First-principles data

otherwise H-passivated Si(001)-2×1 surface with rebonded SB steps, reaction GeH3CH3(g) → GeH2CH3* + H* (dissociative adsorption) at two neighbouring rebonded atoms at a step's foot (bare Si and bare Si), lateral cell area of 4.73 nm² by transition-state theory on RPBE//r2SCAN+rVV10 (remark: r2SCAN+rVV10 missed its lab check on barriers) → log₁₀ of the rate of crossing the barrier from the gas, per free site, in s⁻¹, at p = 1 Torr and T = 400 °C 1.3, log₁₀ of the rate of crossing the barrier from the gas, per free site, in s⁻¹, at p = 1 Torr and T = 600 °C 1.5, log₁₀ of the rate of crossing the barrier from the gas, per free site, in s⁻¹, at p = 1 Torr and T = 800 °C 1.7, log₁₀ of the rate of crossing the barrier from the gas, per free site, in s⁻¹, at p = 1 Torr and T = 1000 °C 1.8
amorphous SiO₂ surface bearing 4.1 OH per square nanometre, etch step (*O)SiF3 + CF2(g) → SiF3-CF2-*O (CF2 inserting into the Si-O back bond; once the site has reacted with 2 HF), site with one Si atom initially bonded to three F (1.56, 1.57, 1.57 Å) and one O (1.60 Å), 1.45 nm² surface cell by transition-state theory on RPBE//r2SCAN+rVV10 (remark: r2SCAN+rVV10 missed its lab check on barriers; one patch of a glass that a learned potential made; one site of one small amorphous model; the surface is metastable, as it has a lower form) → log10 of the rate per vacant site in s⁻¹ for barrier crossing from the gas phase, 1 Torr and 25 °C -12.5, log10 of the rate per vacant site in s⁻¹ for barrier crossing from the gas phase, 1 Torr and 250 °C -6.9, log10 of the rate per vacant site in s⁻¹ for barrier crossing from the gas phase, 1 Torr and 600 °C -3.7